DFT results

## CuAg3Cl4 (P-43m)
DFT (LDA) results
remark: doubtful: it includes the strain energy of another functional's geometry
excess enthalpy over a mechanical mixture of F-43m CuCl and F-43m AgCl: 0.750 meV per atom